{"compound": "AlCr2MnSe6", "space_group": "R3, #146", "method": "r²SCAN", "remark": "without LO-TO splitting", "ω_max(Γ) [1/cm]": 274}
{"compound": "BiSeTe", "space_group": "C2/m, #12", "method": "r2SCAN+rVV10", "remark": "without LO-TO splitting", "ω_max(Γ) [1/cm]": 188}
{"compound": "BaF6Os", "space_group": "R-3, #148", "method": "r²SCAN", "remark": "has imaginary modes; without LO-TO splitting", "ω_max(Γ) [1/cm]": 623}
{"compound": "CsH3Zn", "space_group": "P21/c, #14", "method": "r²SCAN", "remark": "without LO-TO splitting", "ω_max(Γ) [1/cm]": 1687}
{"compound": "AgAlSe2 (silver aluminium diselenide)", "space_group": "P-4m2, #115", "method": "r2SCAN+rVV10", "remark": "without LO-TO splitting", "ω_max(Γ) [1/cm]": 399}
{"compound": "Ag3Mn3S8Ti", "space_group": "R-3m, #166", "method": "r²SCAN", "remark": "without LO-TO splitting", "ω_max(Γ) [1/cm]": 309}
{"compound": "AuGaTi", "space_group": "F-43m, #216", "method": "r²SCAN", "remark": "without LO-TO splitting", "ω_max(Γ) [1/cm]": 229}
{"compound": "Gd2Mo3O12", "space_group": "Pba2", "method": "r²SCAN", "remark": "without LO-TO splitting", "ω_max(Γ) [1/cm]": 992}
{"compound": "AlCa2O5Rh", "space_group": "Cmc21, #36", "method": "r²SCAN", "remark": "without LO-TO splitting", "ω_max(Γ) [1/cm]": 798}
{"compound": "BaCaCrF7", "space_group": "P2/c, #13", "method": "r2SCAN+U", "remark": "without LO-TO splitting", "ω_max(Γ) [1/cm]": 619}
{"compound": "4H-barium rhodate", "space_group": "P63/mmc, #194", "method": "r²SCAN", "remark": "has imaginary modes; without LO-TO splitting", "ω_max(Γ) [1/cm]": 614}
{"compound": "CaN2Ti", "space_group": "P4/nmm, #129", "method": "r²SCAN", "remark": "without LO-TO splitting", "ω_max(Γ) [1/cm]": 846}